| Crystal | Case | Method | Remark | ZPE correction to E_a [eV] |
|---|---|---|---|---|
| inward diffusion of Cl at the Si-terminated tetragonal WSi2(112) surface | 1.2 Cl atoms/nm², from its most stable site on the surface to that 2.15 to 4.3 Å deep | rev-vdW-DF2 | not checked against measurements; rough, as the saddle is mainly a motion of other atoms; the saddle leads to a state with a displaced host atom | 0 |